When RbLi₂AsBr₆ [R-3, #148] is calculated with r2SCAN, the calculated direct gap Eg,dir is 3.515 eV.
We ran PBEsol on Heusler HfCo₂Ga (uniaxial strain ε = -2% along [111]) and found that its mean atomic volume is 13.0 Å3/atom.
When In₃GaSe₃S [R3m, #160] is calculated with HSE06+D3(BJ), the incompressibility is 35 GPa.
We ran r2SCAN on ordered Sn₀.₁₂₅Ge₀.₁₂₅Si₀.₇₅ [Cm, #8] (remark: without LO-TO splitting) and found that its highest-frequency Γ mode without LO–TO splitting is 480 cm⁻¹.
When SrCa3O4 [P-43m] is calculated with PBEsol, the incompressibility is 77 GPa.
When RbAg₃Se₂ [P-3m1, #164] is calculated with PBEsol, the c13 is 9.68 GPa, the c33 is 10.17 GPa, the c44 is 10.50 GPa, the Poisson's ratio (Voigt–Reuss–Hill average) is 0.245, the polycrystalline longitudinal elastic wave velocity vl is 2.155 km/s and the S-wave velocity of the polycrystalline material is 1.252 km/s.
When YTlSe2 [P63/mmc] is calculated with r2SCAN, the mean atomic volume is 29.1 Å3/atom.
When GdIr₂Ga₂ [I4/mmm, #139] (uniaxial strain ε = -2% along [001]) is calculated with r2SCAN (remark: without LO-TO splitting), the highest-frequency Γ mode without LO–TO splitting is 272 cm⁻¹.
We ran r2SCAN on K₂Ga₂GeO₆ [C2/m, #12] (pressure: 9 GPa) and found that its lowest optical-branch frequency at the BZ center (negative for an imaginary mode) is 123.1 cm⁻¹.
We ran PET-OMAD-S (machine-learned potential) on SnCuP [P-62m, #189] and found that its formation energy from the elements is 0.12 eV/atom.
We ran TASK on PbPO2Br [I4mm] and found that its electron band mass is 0.77 m_0.
We ran LMBJ on ScInS₂ [R3m, #160] and found that its electron band mass is 0.35 m_0.
When Sr₂Si₂AsP₃ [C2, #5] is calculated with r2SCAN (remark: doubtful), the electron band mass is 0.53 m_0.
When Sr4Pd3PtAs4 [C2] is calculated with r2SCAN, the crystal density is 6.904 g/cm³, the average nearest-neighbour interatomic distance is 2.751 Å, the cell parameter a is 6.108 Å, the b is 15.02 Å, the cell length c is 6.107 Å and the β angle of the conventional unit cell is 90.65 degrees.
When MgZnSi [F-43m, #216] (constrained to the MgZnGa lattice) is calculated with r2SCAN, the average nearest-neighbour interatomic distance is 2.634 Å and the mean distance d_avg of the 4 nearest atoms from the Si site is 2.634 Å.
We ran LDA on ScRhPdCd [F-43m, #216] (constrained to the ScRhNiCd lattice) and found that its lowest optical-branch frequency at the BZ center (negative for an imaginary mode) is 166.6 cm⁻¹.
We ran PBEsol on ordered Ga₀.₂Al₀.₈As [I-4, #82] and found that its incompressibility is 72 GPa.
We ran r²SCAN+rVV10 on BaPtBiO₆ [P312, #149] and found that its near-Fermi-level density of states (DOS, window half-width ≈ 0.2 eV) is 0.859 states/eV per atom.
When PbCd₄S₃Se₂ [C2/m, #12] is calculated with LDA (remark: doubtful: it includes the strain energy of another functional's geometry), the formation energy from the elements is -0.54 eV/atom.
When NiPt₅Fe₂ [I4/mmm, #139] (-2.4% (001) biaxial strain) is calculated with EAM (force field), the E_strained − E_unstrained is 10.52 meV atom⁻¹ and the half-trace of the in-plane stress tensor (compression negative) is -5.391 GPa.
When MgCu₂GeTe₄ [I-42m, #121] is calculated with PBEsol+D3(BJ), the calculated direct gap Eg,dir is 0.185 eV.
We ran r²SCAN+rVV10 on NbPd₂ [Immm, #71] and found that its formation energy from the elements is -0.45 eV/atom.
We ran PBEsol on SnSi9 [R3m] and found that its incompressibility is 84 GPa.
When Sc₂HfN [Immm, #71] (+2.4% (001) biaxial strain) is calculated with PET-OMat-S (machine-learned potential), the lowest optical-branch frequency at the BZ center (negative for an imaginary mode) is 139.8 cm⁻¹.